Calculated properties

Y3Rh2Au in P4/mmm, #123 by PBEsol+DMFT → largest persistent d-electron local moment in the paramagnet 0.048 Bohr magnetons, instantaneous d-shell moment (maximum over sites) 1.181 Bohr magnetons, QP mass enhancement 1.050
Ti2Si5C7 in R3m, #160 by PBEsol+DMFT → largest persistent d-electron local moment in the paramagnet 0.060 Bohr magnetons, instantaneous d-shell moment (maximum over sites) 1.469 Bohr magnetons
CrPt in Pmma, #51, at the lattice parameters of VPt by PBEsol+DMFT → largest persistent d-electron local moment in the paramagnet 1.765 Bohr magnetons, instantaneous d-shell moment (maximum over sites) 2.738 Bohr magnetons, QP mass enhancement 2.866
Cr5NiTe8 in P2/m, #10 by PBEsol+DMFT → largest persistent d-electron local moment in the paramagnet 3.444 Bohr magnetons, instantaneous d-shell moment (maximum over sites) 3.667 Bohr magnetons
Ca2CrO4 in I4/mmm, #139, sheared by +4.5% between the [110] and [001] axes by PBEsol+DMFT → largest persistent d-electron local moment in the paramagnet 1.714 Bohr magnetons, instantaneous d-shell moment (maximum over sites) 2.269 Bohr magnetons, QP mass enhancement 3.374
V4N in Pm-3m, +1% biaxial strain in the (110) plane by PBEsol+DMFT → largest persistent d-electron local moment in the paramagnet 0.434 Bohr magnetons, instantaneous d-shell moment (maximum over sites) 2.009 Bohr magnetons, QP mass enhancement 1.402
MnSn2 in I4/mcm, +2.4% biaxial strain in the (110) plane, other dimensions held by PBEsol+DMFT → largest persistent d-electron local moment in the paramagnet 3.256 Bohr magnetons, instantaneous d-shell moment (maximum over sites) 3.464 Bohr magnetons
MnCo2InN in P4/mmm, #123 by PBEsol+DMFT → largest persistent d-electron local moment in the paramagnet 2.668 Bohr magnetons, instantaneous d-shell moment (maximum over sites) 3.037 Bohr magnetons
HfMo2Sn in P21/m, #11 by PBEsol+DMFT → largest persistent d-electron local moment in the paramagnet 0.099 Bohr magnetons, instantaneous d-shell moment (maximum over sites) 1.750 Bohr magnetons, QP mass enhancement 1.076
VRuCoAl in P4mm, #99 by PBEsol+DMFT → largest persistent d-electron local moment in the paramagnet 0.468 Bohr magnetons, instantaneous d-shell moment (maximum over sites) 1.832 Bohr magnetons, QP mass enhancement 1.589
manganese disulfide in Fd-3m, #227 by PBEsol+DMFT → largest persistent d-electron local moment in the paramagnet 2.967 Bohr magnetons, instantaneous d-shell moment (maximum over sites) 3.229 Bohr magnetons
SrAuNiBiSb in P4/nmm, #129 by PBEsol+DMFT → largest persistent d-electron local moment in the paramagnet 0.069 Bohr magnetons, instantaneous d-shell moment (maximum over sites) 0.943 Bohr magnetons, QP mass enhancement 1.164
Ca4TiN4 in P-1, #2, -3% uniaxial deformation along [001] by PBEsol+DMFT → largest persistent d-electron local moment in the paramagnet 0.074 Bohr magnetons, instantaneous d-shell moment (maximum over sites) 1.400 Bohr magnetons
WTa2Co in R-3m, #166 by PBEsol+DMFT → largest persistent d-electron local moment in the paramagnet 0.314 Bohr magnetons, instantaneous d-shell moment (maximum over sites) 1.479 Bohr magnetons, QP mass enhancement 1.221
Mg2PdO4 in Cmmm by PBEsol+DMFT → largest persistent d-electron local moment in the paramagnet 0.046 Bohr magnetons, instantaneous d-shell moment (maximum over sites) 1.096 Bohr magnetons
Cr4CoNiB4 in Pmmm, #47, under biaxial strain of +1% in the (100) plane by PBEsol+DMFT → largest persistent d-electron local moment in the paramagnet 0.244 Bohr magnetons, instantaneous d-shell moment (maximum over sites) 1.942 Bohr magnetons, QP mass enhancement 1.315
Nb2V2CN3 in Cmmm by PBEsol+DMFT → largest persistent d-electron local moment in the paramagnet 0.432 Bohr magnetons, instantaneous d-shell moment (maximum over sites) 1.825 Bohr magnetons, QP mass enhancement 1.465
Mg2MnCdSeTe3 in Pm by PBEsol+DMFT (remark: not the ground state) → largest persistent d-electron local moment in the paramagnet 4.835 Bohr magnetons, instantaneous d-shell moment (maximum over sites) 4.852 Bohr magnetons
Nb4FeIr3 in I4/mmm, #139 by PBEsol+DMFT → largest persistent d-electron local moment in the paramagnet 0.582 Bohr magnetons, instantaneous d-shell moment (maximum over sites) 1.890 Bohr magnetons, QP mass enhancement 1.248
Gd3TiO in P-4m2, #115 by PBEsol+DMFT → largest persistent d-electron local moment in the paramagnet 0.605 Bohr magnetons, instantaneous d-shell moment (maximum over sites) 1.754 Bohr magnetons, QP mass enhancement 1.306
TaMnNi5Rh in Pmmm, #47, -1.6% uniaxial deformation along [010] by PBEsol+DMFT → largest persistent d-electron local moment in the paramagnet 3.638 Bohr magnetons, instantaneous d-shell moment (maximum over sites) 3.782 Bohr magnetons
Ti2Co3Ni2Al3 in P4mm, #99, +4.5% uniaxial deformation along [100] by PBEsol+DMFT → largest persistent d-electron local moment in the paramagnet 0.403 Bohr magnetons, instantaneous d-shell moment (maximum over sites) 1.624 Bohr magnetons, QP mass enhancement 1.437
Pt7Mn4 in P-1 by PBEsol+DMFT (remark: not the ground state) → largest persistent d-electron local moment in the paramagnet 3.973 Bohr magnetons, instantaneous d-shell moment (maximum over sites) 4.072 Bohr magnetons
Mn6RuPd in Pm-3, #200 by PBEsol+DMFT (remark: not the ground state) → largest persistent d-electron local moment in the paramagnet 3.548 Bohr magnetons, instantaneous d-shell moment (maximum over sites) 3.707 Bohr magnetons